Computed values

Cs2Cu5Se4 in Cmcm, r2SCAN structure, axes a < c < b
functional: DFT-r2SCAN
mean Fermi velocity vF: 2.79 ×10⁵ m/s

LaAl2Ge2 in P-3m1, r2SCAN structure
functional: DFT-r2SCAN
mean Fermi velocity vF: 7.23 ×10⁵ m/s

YAgPb in P-62m, r2SCAN structure
functional: DFT-PBEsol
mean Fermi velocity vF: 3.62 ×10⁵ m/s

NaHg2 in P6/mmm, r2SCAN structure
functional: DFT-HSE06
remark: the lattice has imaginary phonons at 295 K in one or more functionals
mean Fermi velocity vF: 12.7 ×10⁵ m/s

Hf2Zn in I4/mmm, r2SCAN structure
functional: DFT-PBEsol
mean Fermi velocity vF: 4.53 ×10⁵ m/s

HfNiAl in P-62m, r2SCAN structure
functional: DFT-r2SCAN
mean Fermi velocity vF: 4.44 ×10⁵ m/s

Sc5Si3 in P6_3/mcm, r2SCAN structure
functional: LAK
mean Fermi velocity vF: 2.27 ×10⁵ m/s

LaNi4B in P6/mmm, r2SCAN structure
functional: DFT-PBEsol
mean Fermi velocity vF: 3.69 ×10⁵ m/s

Cu2Sb in P4/nmm, r2SCAN structure
functional: r2SCAN + SOC
mean Fermi velocity vF: 9.96 ×10⁵ m/s

Sc2Pt in Pnma, r2SCAN structure, axes b < a < c
functional: DFT-PBEsol
mean Fermi velocity vF: 1.96 ×10⁵ m/s

LaIrSi in P2_13, r2SCAN structure
functional: r2SCAN + SOC
mean Fermi velocity vF: 3.91 ×10⁵ m/s

YBi2Cu2O4Se2 in I4/mmm, r2SCAN structure
functional: r2SCAN + SOC
mean Fermi velocity vF: 3.38 ×10⁵ m/s

BaCu4As2 in R-3m, r2SCAN structure
functional: DFT-r2SCAN
mean Fermi velocity vF: 5.66 ×10⁵ m/s

alpha-ThSi2-type LaGe2, r2SCAN structure
functional: r2SCAN + SOC
mean Fermi velocity vF: 6.91 ×10⁵ m/s

B33 HfPt, r2SCAN structure, axes a < c < b
functional: DFT-PBEsol
remark: the lattice has imaginary phonons at 295 K in one or more functionals
mean Fermi velocity vF: 5.47 ×10⁵ m/s

h-ZrRuP, r2SCAN structure
functional: LAK
mean Fermi velocity vF: 2.76 ×10⁵ m/s

L21 Ni2HfSn, r2SCAN structure
functional: DFT-r2SCAN
mean Fermi velocity vF: 4.77 ×10⁵ m/s

Nb4CoP in P4/mcc, r2SCAN structure
functional: DFT-r2SCAN
mean Fermi velocity vF: 2.35 ×10⁵ m/s

LuCd3 in Cmcm, r2SCAN structure, axes c < a < b
functional: DFT-PBEsol
mean Fermi velocity vF: 7.63 ×10⁵ m/s

Ta5B6 in Cmmm, r2SCAN structure, axes a < c < b
functional: r2SCAN + SOC
mean Fermi velocity vF: 6.86 ×10⁵ m/s

RhPb2 in I4/mcm, r2SCAN structure
functional: DFT-PBEsol
mean Fermi velocity vF: 6.05 ×10⁵ m/s

RuAl2 in I4/mmm, r2SCAN structure
functional: r2SCAN + SOC
remark: its Fermi surface is small, so slight doping could change this greatly; it has a gap, or nearly one, in some functional, so may be no metal
mean Fermi velocity vF: 2.79 ×10⁵ m/s

Pt5ZnP in P4/mmm, r2SCAN structure
functional: r2SCAN + SOC
mean Fermi velocity vF: 4.93 ×10⁵ m/s

LuNi2Ge2 in I4/mmm, r2SCAN structure
functional: LAK
mean Fermi velocity vF: 5.49 ×10⁵ m/s

Heusler Ni2HfAl, r2SCAN structure
functional: r2SCAN + SOC
mean Fermi velocity vF: 4.30 ×10⁵ m/s

ZrCu4Ag in F-43m, r2SCAN structure
functional: DFT-r2SCAN
mean Fermi velocity vF: 4.04 ×10⁵ m/s

LaCuSi in P6_3/mmc, r2SCAN structure
functional: LAK
mean Fermi velocity vF: 4.50 ×10⁵ m/s

LuRhGe in Pnma, r2SCAN structure, axes b < a < c
functional: DFT-r2SCAN
mean Fermi velocity vF: 4.46 ×10⁵ m/s

B2 TiRu, r2SCAN structure
functional: DFT-HSE06
mean Fermi velocity vF: 8.09 ×10⁵ m/s

AlB2-type TaB2 in P6/mmm, r2SCAN structure
functional: r2SCAN + SOC
mean Fermi velocity vF: 9.96 ×10⁵ m/s

Ba2PdP3 in P2_1/c, r2SCAN structure, axes a < b < c
functional: DFT-PBEsol
remark: without dispersion, so weakly bound layers or chains may lie too far apart
mean Fermi velocity vF: 3.03 ×10⁵ m/s

ε-HfH2 in I4/mmm, r2SCAN structure
functional: DFT-r2SCAN
mean Fermi velocity vF: 6.36 ×10⁵ m/s